Ti adatom on Si/Ti-terminated C54 TiSi2(100), bulk termination without reconstruction, cell axes ordered so that a is shortest and c longest
functional: RPBE + transition-state theory with r²SCAN vibrations
remark: the same calculation in r2SCAN missed its lab check on pure metals' adatoms; a lower path may exist; may depend on the cell's size; uses lower magnetic states in which it wasn't relaxed; this ideal face wouldn't be stable in equilibrium; the path runs obliquely to this direction
log10 of the defect diffusivity perpendicular to [0-11] in cm²/s at 300 °C: -18.2

the Ni adatom on Ni/Si-terminated δ-Ni2Si(101), ideal cut, lowest-energy termination
functional: r²SCAN + transition-state theory with r²SCAN vibrations
remark: this method missed its lab check on pure metals' adatoms; a lower path may exist; may include the magnetism of the slab's underside; uses lower magnetic states in which it wasn't relaxed
log10 of the defect diffusivity perpendicular to [010] in cm²/s at 300 °C: -11.8
log10 of the surface diffusion coefficient for mass transport times layer thickness, δD_s in cm³/s, at 100 °C across [010] for the stoichiometric crystal: -34.2
log10 of the surface diffusion coefficient for mass transport times layer thickness, δD_s in cm³/s, at 300 °C across [010] for the stoichiometric crystal: -25.3
log10 of the surface diffusion coefficient for mass transport times layer thickness, δD_s in cm³/s, at 400 °C across [010] for the stoichiometric crystal: -22.9

Mo adatom on the terminating Si layer of the C11b MoSi$_{2}$(112) slab, surface atoms displaced to the lowest-energy structure found in the as-cut cell
functional: PBEsol + transition-state theory with r²SCAN vibrations
remark: the same calculation in r2SCAN missed its lab check on pure metals' adatoms; a lower path may exist; may depend on the cell's size; uses lower magnetic states in which it wasn't relaxed; this form of the face wouldn't be stable in equilibrium
log10 of the defect diffusion coefficient along [11-1] in cm²/s at 300 °C: -15.1